Calculated properties

According to HISS, RuBiPb (Fdd2) has a DOS within ~0.4 eV of E<sub>F</sub> of 0.416 states/eV per atom.
At the PBEsol level, a zinc atom occupying a palladium lattice site in Rh<sub>7</sub>Pd (No. 225) (1/4 substitution) shows a DOS within ~0.4 eV of E<sub>F</sub> of 1.433 states/eV per atom.